First-principles data

Task: estimate the CHGNet 0.3.0 (machine-learned potential) result for LuRh3B2 in P6/mmm.
Answer: V/N 13.1 A^3/atom

Q: What does MACE-MPA-0 (machine-learned potential) give for PtNiGeSi in Pm ((010) in-plane biaxial strain of -0.5%)?
A: The V/N is 14.4 A^3/atom.